First-principles data

formula & symmetry & case & method & remark & result \\
\hline
MgZn3Te4 & Amm2 & Cd substituting for Zn (site 1 of 2), 8.33% Cd & HSE06 & - & lattice constant a 4.414 Å; lattice constant b 8.853 Å; lattice constant c 12.51 Å; mean distance from the doped site to its 4 nearest neighbours 2.816 Å; change in volume per atom 1.226 % \\
BaF4H2O2Te & Pmn21 & Te-site Sb (Sb_Te), 1 in 4 & HSE06 & - & substitution energy -0.11 eV \\
(110) RhSbV surface & F-43m & 10.6 Å film & PBEsol & - & surface energy 1.40 J/m2 \\
(11-20) BiBr6CsGe surface & P312 & 7.3 Å film & HSE12s & - & ionization energy 7.14 eV \\
(100) CdSeTe4Zn4 surface & Imm2 & 6.4 Å film & HSE06 & - & ionization energy 5.86 eV \\
Hg3Zn3Se2Te4 & Pmm2 & neutral Se vacancy (next to 4 Zn), 24-atom cell, from the pure elements & PET-OMAD-S (machine-learned potential) & - & formation energy 3.07 eV \\
BiPd14Pt & Amm2 & neutral Pt on the Pd site (Pt_Pd) (site 2 of 7), 32-atom cell & MS0 & - & density of states within about 0.4 eV of the Fermi level 1.413 states/eV per atom \\
Cu2GaY4Zn & R-3m & neutral Ga on the Y site (Ga_Y) (next to 4 Cu, 1 Ga and 3 Zn), 32-atom cell & r2SCAN & - & density of states within about 0.4 eV of the Fermi level 0.664 states/eV per atom \\
Al2C5Hf2Zr2 & Cm & - & HSE06 & - & density of states within about 0.4 eV of the Fermi level 0.257 states/eV per atom \\
Ba3Bi4Sc2 & C2/m & neutral Ba vacancy (V_Ba) (3-fold site), 27-atom cell, from the pure elements & N12 & doubtful: it includes the strain energy of another functional's geometry & formation energy 3.10 eV \\
L10 NiPt & P4/mmm & Ge substituting for Pt, 1 in 16 & vdW-DF-cx & doubtful: it includes the strain energy of another functional's geometry & substitution energy -0.71 eV \\
BiTaO4 & P-1 & Zn substituting for Ta (site 1 of 2), 1 in 4 & r2SCAN+D3(BJ) & - & net spin moment of the cell 1 μB; largest spin moment on one atom 0.169 μB \\
calcium pyrotantalate (Ca2Ta2O7) & C2/m & Ta-site Mo (Mo_Ta), 1 in 6 & r2SCAN & doubtful: two programs disagree under PBEsol & largest spin moment on one atom 0.511 μB \\
(110) O5RuW surface & Amm2 & 5.4 Å film & HSE06 & - & theoretical smallest direct gap 1.258 eV \\
(11-20) AlCZr2 surface & R-3m & 6.6 Å film & HSEsol & doubtful: it includes the strain energy of another functional's geometry & surface energy 2.42 J/m2 \\
Cu2S5Sb2 & C2/m & two-dimensional crystal, 1 layer & HSE06+D3(BJ) & - & work function 6.27 eV \\
AuInTe2 & I-42m & (001) surface, 6.9 Å film & HSEsol & - & ionization energy 6.19 eV \\
SrRhCoSi2 & I-4m2 & - & PET-OMat-S (machine-learned potential) & - & volume 17.5 Å³/atom \\
(010) Sn2SrTe3 surface & Immm & 9.6 Å film & BEEF-vdW & doubtful: it includes the strain energy of another functional's geometry & surface energy 0.30 J/m2 \\
CoInS3Ti & P21/m & neutral In on the Co site (In_Co), 36-atom cell, from the pure elements & PBEsol & - & formation energy 1.82 eV \\
(11-20) PtRu surface & P-6m2 & 8.2 Å film & r2SCAN & - & theoretical band gap 0.00 eV \\
Al2As6BGa3 & C2 & neutral Ga vacancy (V_Ga) (site 2 of 3), 72-atom cell & HSE06 & - & theoretical widest gap near the Fermi level 1.160 eV; theoretical gap between filled and empty levels 0.000 eV \\
(110) CN2NbTi2 surface & I4mm & 10.7 Å film & PBEsol & - & work function 3.24 eV \\
(010) CoSn4 surface & Ccce & 23.0 Å film & vdW-DF3-opt1 & - & theoretical band gap 0.00 eV \\
Y4Ir4Ga & C2/m & neutral Y vacancy (6-fold site), 27-atom cell, from the pure elements & r2SCAN+SOC & doubtful: it includes the strain energy of another functional's geometry & formation energy 4.05 eV \\
AtHfN & Pmmn & - & PET-MAD-S 1.6+D3(BJ) (machine-learned potential) & - & bulk modulus 43 GPa \\
(101) AgLa3Mg2 surface & P4/mmm & 11.0 Å film & PBEsol & - & theoretical band gap 0.00 eV \\
ordered Ge1.5Si2.5C3 & P1 & C-site B (B_C) (site 6 of 6), 1 in 12 & HSE06 & - & density of states within about 0.4 eV of the Fermi level 0.019 states/eV per atom \\
Fe2GaMnNi4 & Amm2 & - & PET-OMat-S (machine-learned potential) & doubtful: the cell and its end members may not have kept one structure & energy of mixing from MnFe6Ga and MnNi6Ga in the P-6m2 structure -1.414 meV/atom \\
B4InSb5 & Cm & neutral In on the Sb site (In_Sb) (next to 3 B), 30-atom cell, from the pure elements & SevenNet-0 (machine-learned potential) & - & formation energy 0.66 eV \\
Al2HfPd8 & Immm & - & HISS & - & density of states within about 0.4 eV of the Fermi level 0.246 states/eV per atom \\
rubidium trichlorostannate (RbSnCl3) & P21/m & (100) slab, 22.0 Å film & PBEsol & - & ionization energy 5.79 eV \\